DFT results

harmonic transition-state theory on RPBE//rev-vdW-DF2 gives the reaction Ru(MeCp)* + H* → Ru* + MeCpH* on Ru(0001) (MeCpH: 1-methylcyclopentadiene) (remark: the path may rise further; only an estimate, as no saddle converged) a log10 of the forward rate constant in s⁻¹ at 200 °C, per site at unit coverages of -9.7, a log10 of the forward rate constant in s⁻¹ at 300 °C, per site at unit coverages of -6.2, a log10 of the forward rate constant in s⁻¹ at 400 °C, per site at unit coverages of -3.7 and a log10 of the reverse rate constant in s⁻¹ at 300 °C, per site at unit coverages of 7.2. harmonic transition-state theory on r²SCAN+rVV10//rev-vdW-DF2 predicts that SiHCl$_2$(ads) → SiCl$_2$(ads) + H(ads) on tetragonal MoSi$_2$(110) (Mo/Si termination) (remark: the same calculation in rev-vdW-DF2 missed its lab check on barriers) has a log10 k$_{fwd}$ (s⁻¹) at 200 °C of 11.5, a log10 k$_{fwd}$ (s⁻¹) at 300 °C of 11.9, a log10 k$_{fwd}$ (s⁻¹) at 400 °C of 12.2 and a log10 of the reverse rate constant in s⁻¹ at 300 °C, per site at unit coverages of 12.1. harmonic transition-state theory on r²SCAN+rVV10//rev-vdW-DF2 gives the bond-breaking step that turns adsorbed Ti(NH$_3$)I$_4$ into adsorbed Ti(NH$_2$)I$_4$ plus hydrogen adatom on N/Ti-terminated TiN(100) (remark: the same calculation in rev-vdW-DF2 missed its lab check on barriers) a log10 k$_{fwd}$ (s⁻¹) at 200 °C of -5.0, a log10 k$_{fwd}$ (s⁻¹) at 300 °C of -2.1, a log10 k$_{fwd}$ (s⁻¹) at 400 °C of 0.0 and a log10 of the reverse rate constant in s⁻¹ at 300 °C, per site at unit coverages of 4.1. harmonic transition-state theory on r²SCAN+rVV10//rev-vdW-DF2 gives the reaction of adsorbed TaF$_5$ with adsorbed H to form adsorbed TaF$_4$ and adsorbed HF on the Si-terminated (10$\bar{1}$2) facet of TaSi$_2$ (remark: the same calculation in rev-vdW-DF2 missed its lab check on barriers; the barrier may be too low, as DFT didn't follow the whole path) a log10 of the forward rate constant in s⁻¹ at 200 °C, per site at unit coverages of -6.5, a log10 of the forward rate constant in s⁻¹ at 300 °C, per site at unit coverages of -3.1, a log10 of the forward rate constant in s⁻¹ at 400 °C, per site at unit coverages of -0.7 and a log10 of the reverse rate constant in s⁻¹ at 300 °C, per site at unit coverages of 6.0. harmonic transition-state theory on rev-vdW-DF2 predicts that CHCHCCHCHC* → CHCCHCHC* + CH* on Ni(111) (remark: this method missed its lab check on barriers; the barrier may be too low, as DFT didn't follow the whole path) has a log10 k$_{fwd}$ (s⁻¹) at 200 °C of 5.2, a log10 k$_{fwd}$ (s⁻¹) at 300 °C of 6.7, a log10 k$_{fwd}$ (s⁻¹) at 400 °C of 7.7 and a log10 of the reverse rate constant in s⁻¹ at 300 °C, per site at unit coverages of 4.1. harmonic transition-state theory on rev-vdW-DF2 gives the elementary step BHI* + * → BI* + H* on Mo(110) (remark: this method missed its lab check on barriers; the barrier may be far too high, as the path may not begin at the reactant's lowest pose; only an estimate, as no saddle converged) a log10 k$_{fwd}$ (s⁻¹) at 200 °C of 9.6, a log10 k$_{fwd}$ (s⁻¹) at 300 °C of 10.2, a log10 k$_{fwd}$ (s⁻¹) at 400 °C of 10.6 and a log10 of the reverse rate constant in s⁻¹ at 300 °C, per site at unit coverages of 9.4. harmonic transition-state theory on r²SCAN+rVV10//rev-vdW-DF2 predicts that BH$_3$* + Cl* -> BH$_2$* + HCl* on Ir (111) (remark: the same calculation in rev-vdW-DF2 missed its lab check on barriers; only an estimate, as no saddle converged) has a log10 of the forward rate constant in s⁻¹ at 200 °C, per site at unit coverages of 0.1, a log10 of the forward rate constant in s⁻¹ at 300 °C, per site at unit coverages of 2.5, a log10 of the forward rate constant in s⁻¹ at 400 °C, per site at unit coverages of 4.2 and a log10 of the reverse rate constant in s⁻¹ at 300 °C, per site at unit coverages of 12.0. harmonic transition-state theory on RPBE//rev-vdW-DF2 gives decomposition of adsorbed CNH to adsorbed NH and adsorbed atomic carbon on Al/Co-terminated CoAl(110) a log10 k$_{fwd}$ (s⁻¹) at 200 °C of -3.3, a log10 k$_{fwd}$ (s⁻¹) at 300 °C of -0.6, a log10 k$_{fwd}$ (s⁻¹) at 400 °C of 1.2 and a log10 of the reverse rate constant in s⁻¹ at 300 °C, per site at unit coverages of 0.4. harmonic transition-state theory on rev-vdW-DF2 gives the reaction C6H6* → cyclo[CCHCHCHCHCH]* + H* on W(110) (remark: this method missed its lab check on barriers) a log10 k$_{fwd}$ (s⁻¹) at 200 °C of 5.8, a log10 k$_{fwd}$ (s⁻¹) at 300 °C of 7.1, a log10 k$_{fwd}$ (s⁻¹) at 400 °C of 8.1, a log10 of the reverse rate constant in s⁻¹ at 300 °C, per site at unit coverages of 5.9 and a log10 of the fraction of gas-phase collisions with the surface that lead to reaction at 300 °C of 0.0. harmonic transition-state theory on rev-vdW-DF2 predicts that the reaction WBr5* + SiI3* → WBr4* + SiBrI3* on Si-terminated tetragonal WSi2(112) (remark: this method missed its lab check on barriers; only an estimate, as no saddle converged) has a log10 of the forward rate constant in s⁻¹ at 200 °C, per site at unit coverages of 3.9, a log10 of the forward rate constant in s⁻¹ at 300 °C, per site at unit coverages of 5.5 and a log10 of the forward rate constant in s⁻¹ at 400 °C, per site at unit coverages of 6.6. harmonic transition-state theory on optB88-vdW//rev-vdW-DF2 predicts that SiCl$_2$OCH(CH$_3$)$_2$* decomposition to SiClOCH(CH$_3$)$_2$* + Cl* on the Si termination of C49-TiSi$_2$(021) in the a < c < b cell setting (remark: the same calculation in rev-vdW-DF2 missed its lab check on barriers; the barrier may be too low, as DFT didn't follow the whole path) has a log10 k$_{fwd}$ (s⁻¹) at 200 °C of 8.6, a log10 k$_{fwd}$ (s⁻¹) at 300 °C of 9.3, a log10 k$_{fwd}$ (s⁻¹) at 400 °C of 9.9 and a log10 of the reverse rate constant in s⁻¹ at 300 °C, per site at unit coverages of 5.9. harmonic transition-state theory on optB88-vdW//rev-vdW-DF2 gives CNH(a) → NH(a) + C(a), Al$_3$Ta(110), Al termination (remark: the same calculation in rev-vdW-DF2 missed its lab check on barriers) a log10 k$_{fwd}$ (s⁻¹) at 200 °C of 5.4, a log10 k$_{fwd}$ (s⁻¹) at 300 °C of 6.7, a log10 k$_{fwd}$ (s⁻¹) at 400 °C of 7.6 and a log10 of the reverse rate constant in s⁻¹ at 300 °C, per site at unit coverages of 0.4. harmonic transition-state theory on rev-vdW-DF2 gives CH$_2$NH$_2$* → CH$_2$* + NH$_2$* on Rh(111) (remark: this method missed its lab check on barriers) a log10 k$_{fwd}$ (s⁻¹) at 200 °C of -1.1, a log10 k$_{fwd}$ (s⁻¹) at 300 °C of 1.5, a log10 k$_{fwd}$ (s⁻¹) at 400 °C of 3.3 and a log10 of the reverse rate constant in s⁻¹ at 300 °C, per site at unit coverages of 0.7. harmonic transition-state theory on RPBE//rev-vdW-DF2 predicts that Ta(CH$_3$)$_2$NCl$_2$(ads) → Ta(CH$_3$)NCl$_2$(ads) + CH$_3$(ads) on ε-TaN(10$\bar{1}$1) (N termination) has a log10 k$_{fwd}$ (s⁻¹) at 200 °C of 9.8, a log10 k$_{fwd}$ (s⁻¹) at 300 °C of 10.4, a log10 k$_{fwd}$ (s⁻¹) at 400 °C of 10.9 and a log10 of the reverse rate constant in s⁻¹ at 300 °C, per site at unit coverages of -1.1. harmonic transition-state theory on rev-vdW-DF2 predicts that the reaction Ni(dmap)2* + H* → Ni(dmap)* + Hdmap* on Ni-terminated δ-Ni2Si(100) (axes b < a < c) (Hdmap: 1-dimethylamino-2-propanol, dmap: 1-dimethylamino-2-propoxide) (remark: this method missed its lab check on barriers; a lower path, on which other bonds change too, may exist; only an estimate, as no saddle converged) has a log10 of the forward rate constant in s⁻¹ at 200 °C, per site at unit coverages of 2.0, a log10 of the forward rate constant in s⁻¹ at 300 °C, per site at unit coverages of 4.1, a log10 of the forward rate constant in s⁻¹ at 400 °C, per site at unit coverages of 5.5 and a log10 of the reverse rate constant in s⁻¹ at 300 °C, per site at unit coverages of -7.2. harmonic transition-state theory on RPBE//rev-vdW-DF2 predicts that the reaction Al(C2H5)2(dmap)* → Al(C2H5)(dmap)* + C2H5* on Al/Ni-terminated NiAl(110) (dmap: 1-dimethylamino-2-propoxide) (remark: the reactant is unbound in this method, so this means little) has a log10 k$_{fwd}$ (s⁻¹) at 200 °C of 8.9, a log10 k$_{fwd}$ (s⁻¹) at 300 °C of 9.5 and a log10 k$_{fwd}$ (s⁻¹) at 400 °C of 10.0. harmonic transition-state theory on optB88-vdW//rev-vdW-DF2 predicts that the reaction CH2CHC* → CHCHC* + H* on Al-terminated θ-CuAl2(001) (remark: the same calculation in rev-vdW-DF2 missed its lab check on barriers) has a log10 k$_{fwd}$ (s⁻¹) at 200 °C of -0.5, a log10 k$_{fwd}$ (s⁻¹) at 300 °C of 1.9, a log10 k$_{fwd}$ (s⁻¹) at 400 °C of 3.6 and a log10 of the reverse rate constant in s⁻¹ at 300 °C, per site at unit coverages of 4.6. harmonic transition-state theory on rev-vdW-DF2 predicts that BO(ad) → B(ad) + O(ad) on PtSi(011) (Si termination, b < a < c) (remark: this method missed its lab check on barriers) has a log10 k$_{fwd}$ (s⁻¹) at 200 °C of -13.4, a log10 k$_{fwd}$ (s⁻¹) at 300 °C of -8.7 and a log10 k$_{fwd}$ (s⁻¹) at 400 °C of -5.4. harmonic transition-state theory on optB88-vdW//rev-vdW-DF2 predicts that the reaction SiH2* → SiH* + H* on Ru/Si-terminated CsCl-type RuSi(110) (remark: the same calculation in rev-vdW-DF2 missed its lab check on barriers) has a log10 k$_{fwd}$ (s⁻¹) at 200 °C of 8.2, a log10 k$_{fwd}$ (s⁻¹) at 300 °C of 9.1, a log10 k$_{fwd}$ (s⁻¹) at 400 °C of 9.7 and a log10 of the reverse rate constant in s⁻¹ at 300 °C, per site at unit coverages of 10.3. harmonic transition-state theory on optB88-vdW//rev-vdW-DF2 gives breakdown of Al(CH$_3$)F already adsorbed on Al/Rh-terminated RhAl(110) into AlF* and CH$_3$* (remark: the same calculation in rev-vdW-DF2 missed its lab check on barriers) a log10 k$_{fwd}$ (s⁻¹) at 200 °C of 4.7, a log10 k$_{fwd}$ (s⁻¹) at 300 °C of 6.1, a log10 k$_{fwd}$ (s⁻¹) at 400 °C of 7.1 and a log10 of the reverse rate constant in s⁻¹ at 300 °C, per site at unit coverages of 9.0. harmonic transition-state theory on r²SCAN+rVV10//rev-vdW-DF2 predicts that the reaction Al(EtCp)Cl2* → Al(EtCp)Cl* + Cl* on Al/Ir-terminated IrAl(110) (remark: the same calculation in rev-vdW-DF2 missed its lab check on barriers) has a log10 k$_{fwd}$ (s⁻¹) at 200 °C of 8.2, a log10 k$_{fwd}$ (s⁻¹) at 300 °C of 9.0, a log10 k$_{fwd}$ (s⁻¹) at 400 °C of 9.6, a log10 of the reverse rate constant in s⁻¹ at 300 °C, per site at unit coverages of 8.7 and a log10 of the fraction of gas-phase collisions with the surface that lead to reaction at 300 °C of 0.0. harmonic transition-state theory on r²SCAN+rVV10//rev-vdW-DF2 gives the reaction Sc(acac)* → Sc* + acac* on Al/Sc-terminated Al3Sc(111) (acac: acetylacetonate) (remark: the same calculation in rev-vdW-DF2 missed its lab check on barriers; an earlier saddle may be higher) a log10 k$_{fwd}$ (s⁻¹) at 200 °C of -8.4, a log10 k$_{fwd}$ (s⁻¹) at 300 °C of -4.8, a log10 k$_{fwd}$ (s⁻¹) at 400 °C of -2.2 and a log10 of the reverse rate constant in s⁻¹ at 300 °C, per site at unit coverages of 8.0. harmonic transition-state theory on r²SCAN+rVV10//rev-vdW-DF2 predicts that CH$_3$NCCH$_2$* ⟶ CH$_2$CNCH$_2$* + H* at the Si-terminated (011) facet of IrSi (lattice constants b < a < c) (remark: the same calculation in rev-vdW-DF2 missed its lab check on barriers) has a log10 k$_{fwd}$ (s⁻¹) at 200 °C of -3.3, a log10 k$_{fwd}$ (s⁻¹) at 300 °C of -0.5, a log10 k$_{fwd}$ (s⁻¹) at 400 °C of 1.4, a log10 of the reverse rate constant in s⁻¹ at 300 °C, per site at unit coverages of 5.1 and a log10 of the fraction of gas-phase collisions with the surface that lead to reaction at 300 °C of 0.0. harmonic transition-state theory on RPBE//rev-vdW-DF2 predicts that the reaction SiH3N(CH3)2* → SiH2N(CH3)2* + H* on Co/Si-terminated CoSi(100) (remark: it probably has a faster way to split) has a log10 k$_{fwd}$ (s⁻¹) at 200 °C of 12.7, a log10 k$_{fwd}$ (s⁻¹) at 300 °C of 12.8, a log10 k$_{fwd}$ (s⁻¹) at 400 °C of 12.9, a log10 of the reverse rate constant in s⁻¹ at 300 °C, per site at unit coverages of 11.6 and a log10 of the fraction of gas-phase collisions with the surface that lead to reaction at 300 °C of 0.0.